r2SCAN meta-GGA gives Se substituting for Zn (site 2 of 5) in ZnS in Cm (1 in 15) a substitution energy of 3.98 eV. PET-OMat-S (machine-learned potential) predicts that the point defect Ge_Bi in Al2Bi2BaO7 in R32 (1 in 8) has a substitution energy of -0.28 eV. r²SCAN+D3(BJ)-ATM gives the point defect Sb_Se (site 3 of 7) in Sn3TiSSe7 in Pm (1 in 14) (remark: doubtful: it includes the strain energy of another functional's geometry) a substitution energy of 1.42 eV. PET-OMat-S (machine-learned potential) predicts that the point defect As_Te (site 6 of 6) in ZnCd2Te3 in P1 (1 in 12) has a substitution energy of 1.06 eV. DFT (PBEsol) gives a substitutional vanadium impurity at the titanium site (site 1 of 2) in Nb2Ti5HfN8 in I4/mmm (1 in 10) a substitution energy of 1.61 eV. HSE06 hybrid DFT gives the point defect Ga_Zn (site 1 of 3) in ordered Mg0.25Zn0.75S in Cm (1 in 12) (remark: doubtful: it includes the strain energy of another functional's geometry) a substitution energy of 1.89 eV. HSE06 hybrid DFT predicts that the point defect Zn_Ga (site 4 of 4) in Al2Ga4P3Sb3 in P3m1 (1 in 12) (remark: doubtful: it includes the strain energy of another functional's geometry) has a substitution energy of 0.34 eV. r²SCAN+rVV10+SOC gives Cd substituting for Pd in Pd3AuSn2Sb6 in R-3 (1 in 6) (remark: doubtful: it includes the strain energy of another functional's geometry) a substitution energy of 1.59 eV. r2SCAN meta-GGA gives the point defect P_S (next to 1 Ag, 3 Ba and 2 Bi) in BiAg5Ba2S6 in C2/m (1 in 18) a substitution energy of 2.23 eV. PET-OMat-S (machine-learned potential) gives the point defect Al_Sn (next to 3 Si and 1 Sn) in ordered Sn0.3125Ge0.4375Si0.25 in P3m1 (1 in 15) a substitution energy of -0.23 eV. r2SCAN meta-GGA predicts that the point defect Sb_Te (site 3 of 3) in ordered PbSe0.5Te0.5 in Pm (1 in 6) has a substitution energy of 1.37 eV. DFT (PBEsol) predicts that the point defect Ag_Ga in Heusler GaCo2Fe (1 in 8) has a substitution energy of 2.33 eV. r2SCAN meta-GGA gives the point defect Cl_Se in HgCu2SiSe2Te2 in C2 (1 in 8) (remark: doubtful) a substitution energy of 0.37 eV. rSCAN predicts that the point defect Br_S (site 1 of 3) in orpiment (diarsenic trisulfide) (1 in 24) (remark: doubtful: it includes the strain energy of another functional's geometry) has a substitution energy of 0.87 eV. DFT (PBEsol) predicts that the point defect Bi_Si in LaKSiSe4 in P21 (1 in 4) has a substitution energy of 2.48 eV. r2SCAN meta-GGA predicts that the point defect Zn_Al (site 2 of 3) in Al6Fe in Cmcm (1 in 24) has a substitution energy of -0.04 eV. MACE-MPA-0 (machine-learned potential) predicts that the point defect Mo_Ta (3-fold site) in AlTa3C2 MAX phase (1 in 24) has a substitution energy of 0.64 eV. BEEF-vdW predicts that Ga substituting for Zn in LiZnCl3 in Cmc21 (1 in 6) (remark: doubtful: it includes the strain energy of another functional's geometry) has a substitution energy of 1.59 eV. OFR2 predicts that the point defect Cd_In in In2Rh3Mg in P4/mmm (1 in 8) (remark: doubtful: it includes the strain energy of another functional's geometry) has a substitution energy of 0.77 eV. r2SCAN meta-GGA gives Zn substituting for Ga (site 1 of 2) in Sc3GaO6 in R-3 (1 in 4) a substitution energy of 3.32 eV. DFT (PBEsol) predicts that the point defect N_P (next to 1 Ga and 3 In) in GaIn4P2As3 in P1 (1 in 6) has a substitution energy of 0.98 eV. HSE06 hybrid DFT predicts that the point defect Pb_Cu in SnCu2Te3 in Imm2 (1 in 10) (remark: doubtful: it includes the strain energy of another functional's geometry) has a substitution energy of 1.06 eV. r2SCAN meta-GGA predicts that the point defect N_O in ZrCaTeO6 in P312 (1 in 18) has a substitution energy of 4.98 eV. DFT (PBEsol) predicts that the point defect Ti_Al (site 3 of 4) in ordered AlP0.25As0.75 in Pmn21 (1 in 16) has a substitution energy of 0.94 eV. r²SCAN+rVV10 predicts that the point defect In_Sc (site 1 of 2) in ScY3O6 in R-3 (1 in 4) has a substitution energy of 5.26 eV. DFT-LDA predicts that the point defect Zn_Ni in GaNiZr4 in I422 (1 in 4) (remark: doubtful: it includes the strain energy of another functional's geometry) has a substitution energy of 0.39 eV. DFT-LDA predicts that the point defect Ti_Y (17-fold site) in Ga8Ag3Y3 in C2/m (1 in 6) (remark: doubtful: it includes the strain energy of another functional's geometry) has a substitution energy of 2.14 eV. SevenNet-l3i5 (machine-learned potential) gives the point defect Sb_Si in GaPtSi in F-43m (1 in 8) a substitution energy of 0.27 eV. DFT-LDA predicts that the point defect Ge_Si in NiSiP2 in P3m1 (1 in 9) (remark: doubtful: it includes the strain energy of another functional's geometry) has a substitution energy of 0.36 eV. PET-OMAD-S (machine-learned potential) gives the point defect Sn_Ge in Cu2YMg2Ge2 in R-3m (1 in 8) a substitution energy of 0.48 eV. OFR2 predicts that the point defect P_B in Pd6La2B in R-3m (1 in 4) (remark: doubtful: it includes the strain energy of another functional's geometry) has a substitution energy of -1.02 eV. DFT (PBEsol) gives the point defect Y_Sr in PtSr2NSb in P4/mmm (1 in 12) a substitution energy of -0.15 eV.